DFT results

r²SCAN+rVV10 predicts that triclinic C12H15CuN3O5 (P-1) has a magnetic moment per atom of 0.00 Bohr magnetons per atom.
r2SCAN predicts that orthorhombic GaSm4SbS9 (Aea2) has a shortest Ga–S bond length of 2.28 Å, a shortest Sb–S bond length of 2.45 Å and a shortest Sm–S bond length of 2.74 Å.
r²SCAN+U gives cubic WTaK2O6 (Fm-3m) a calculated electronic band gap of 0.00 eV.
r2SCAN predicts that monoclinic RuAg3I2F6 (C2/m) has a mh* along b of 0.81 m_0, a hole eff. mass (11° from ab-plane normal) of 0.98 m_0 and an effective hole mass along a direction 11° from the a axis of 1.4 m_0.